First-principles data

[CCSD(T)//ωB97X-D3(BJ)] electron-attachment-induced cleavage of vapor-phase ReOCl3 into neutral ReCl3 and the atomic oxygen anion (remark: not checked against measurements; some of this molecule's thresholds have a large triples correction): thermochemical threshold at 0 K = 4.90 eV
[B2GP-PLYP-D3(BJ)//ωB97X-D3(BJ)] the gas-phase ion-pair formation e⁻ + Ru(PhEt)(chd) → Ru(PhEt)⁻ + chd⁺ + e⁻, PhEt: ethylbenzene, chd: 1,3-cyclohexadiene (remark: not checked against measurements): thermochemical threshold at 0 K = 11.62 eV
[B2GP-PLYP-D3(BJ)//ωB97X-D3(BJ)] dissociative electron attachment to gas-phase CrO2Cl(NH2) yielding CrOCl(NH2)⁻ + O (remark: not checked against measurements; the double hybrid and the other functionals disagree): thermochemical threshold at 0 K = 4.32 eV
[r2SCAN-D4//ωB97X-D3(BJ)] gas-phase dissociative electron attachment e⁻ + BMe2Et → BMe2⁻ + C2H5 (remark: not checked against measurements): thermochemical threshold at 0 K = 4.03 eV
[B2GP-PLYP-D3(BJ)//ωB97X-D3(BJ)] gas-phase dissociative ionization e⁻ + SiCl3(dmae) → SiCl2(dmae)⁺ + Cl + 2 e⁻, dmae: 2-dimethylaminoethoxo (remark: not checked against measurements): thermochemical threshold at 0 K = 9.20 eV
[PBE0-D3(BJ)//ωB97X-D3(BJ)] gas-phase dissociative ionization e⁻ + SbMe2(NCO) → SbMe2 + NCO⁺ + 2 e⁻ (remark: not checked against measurements): thermochemical threshold at 0 K = 15.21 eV
[PBE0-D3(BJ)//ωB97X-D3(BJ)] the gas-phase dissociative electron attachment e⁻ + SnH3Me → SnH2Me⁻ + H (remark: not checked against measurements): thermochemical threshold at 0 K = 1.46 eV
[ωB97M-V//ωB97X-D3(BJ)] the gas-phase ion-pair formation e⁻ + V(O)H3 → V(O)H2⁺ (rearranged) + H⁻ + e⁻ (remark: not checked against measurements; unsure, as CCSD(T) disagrees): thermochemical threshold at 0 K = 8.60 eV
[CCSD(T)//ωB97X-D3(BJ)] gas-phase dissociative ionization e⁻ + Se(vinyl)Cl → Se(vinyl) + Cl⁺ + 2 e⁻ (remark: not checked against measurements): thermochemical threshold at 0 K = 15.41 eV
[B2GP-PLYP-D3(BJ)//ωB97X-D3(BJ)] the gas-phase dissociative electron attachment e⁻ + TaF5(NCMe) → TaF5⁻ + MeCN, NCMe: acetonitrile (remark: not checked against measurements): thermochemical threshold at 0 K = -0.06 eV
[PBE0-D3(BJ)//ωB97X-D3(BJ)] gas-phase dissociative electron attachment e⁻ + BCl(NMe3) → B(NMe3) + Cl⁻ (remark: not checked against measurements): thermochemical threshold at 0 K = 1.27 eV
[ωB97M-V//ωB97X-D3(BJ)] gas-phase dissociative ionization e⁻ + TaMe3 → TaMe2 + CH3⁺ + 2 e⁻ (remark: not checked against measurements; a ground state's spin is unsure; spin-contaminated): thermochemical threshold at 0 K = 12.85 eV